1. Ag3InAl2Se6 (I-4): r2SCAN hole effective mass (harmonic mean over directions) 0.429 m_e
2. γ-WO3: PBEsol (remark: doubtful) hole effective mass (harmonic mean over directions) 1.802 m_e
3. C6H8Al2O4 (P-1), under uniaxial strain of -1% in the [001] direction: rVV10 (remark: doubtful) hole effective mass (harmonic mean over directions) 1.240 m_e
4. GaAl3BP5 (R3m), -1% biaxial strain in the (10-10) plane: r2SCAN hole effective mass (harmonic mean over directions) 0.325 m_e, strain energy 2.465 meV per atom, average of the two in-plane principal stresses (tension taken as positive) -2.102 GPa
5. MgHg2Zn3Te6 (P3m1), -3.6% biaxial strain in the (10-10) plane, other dimensions held: PBEsol hole effective mass (harmonic mean over directions) 0.180 m_e, strain energy 28.33 meV per atom, average of the two in-plane principal stresses (tension taken as positive) -4.227 GPa
6. TiSi4C5 (R3m), under uniaxial strain of +2% in the [1-100] direction, other dimensions fixed: GFN1-xTB (tight binding) hole effective mass (harmonic mean over directions) 1.289 m_e, strain energy 4.989 meV per atom, uniaxial stress σ (positive in tension) 6.987 GPa
7. pyrite PtN2, +0.8% (001) biaxial strain: PBEsol (remark: doubtful) hole effective mass (harmonic mean over directions) 0.255 m_e
8. Mg5BeSSe5 (R3): LDA hole effective mass (harmonic mean over directions) 0.570 m_e
9. Sr3Al2O6 (I4/mmm), -1.2% (100) biaxial strain: r2SCAN hole effective mass (harmonic mean over directions) 1.083 m_e, strain energy 2.419 meV per atom, average of the two in-plane principal stresses (tension taken as positive) -2.393 GPa
10. SrAg2Te2 (I4/mmm): r²SCAN+D3(BJ) hole effective mass (harmonic mean over directions) 0.433 m_e, relative total energy (P-3m1 phase taken as zero) 55.07 meV per atom
11. C8H6BrN (P-1): HSE06+D3 (remark: doubtful) hole effective mass (harmonic mean over directions) 3.669 m_e
12. As4Se2S3 (C2/c): MGGAC (remark: doubtful) hole effective mass (harmonic mean over directions) 0.629 m_e